First-principles data

With r2SCAN+rVV10, we obtain for trigonal ZnInGaS4 (P3m1) a formation energy from the elements of -0.76 eV atom⁻¹.
Calculations on hexagonal NaFe2Pt3 (P6/mmm) with r2SCAN yield a formation energy from the elements of -0.20 eV atom⁻¹.